First-principles data

Task: estimate the HSE06 hybrid DFT result for Na2NiH4 (I4/mmm, No. 139).
Answer: density of states within about 0.4 eV of the Fermi level 0.130 states/eV per atom